DFT results

[HSE06@PBE] ordered Cd0.25Mg0.75O (P-4m2): calculated minimum direct band gap = 3.088 eV
[HSE06@PBE] zinc-blende GaN, biaxially strained by +1.2% in the (110) plane: calculated minimum direct band gap = 2.806 eV [observed: unstrained GaN (zincblende, F-43m): band gap 3.3 eV (0 K)]